BaY₂Te₄ (Pnma, no. 62) | the study of doping limits (r²SCAN, against HSE06's band edges) | p-type doping limit above the VBM -0.53 eV | depth of the n-type pinning level below the bottom of the conduction band -0.76 eV